Computed values

Pt$_{2}$Cu (space group P3m1, No. 156), silver-on-copper substitution (Ag$_\text{Cu}$) (next to 3 Cu and 9 Pt), 1 in 12; PBEsol; density of states within about 0.4 eV of the Fermi level 0.833 states/eV per atom